Computed values

r2SCAN run on YMn2Ga2C [P4/mmm] finished: average QTAIM charge of Y = 1.70 e, average QTAIM charge of Mn = 0.63 e, average QTAIM charge of Ga = -0.73 e, average QTAIM charge of C = -1.50 e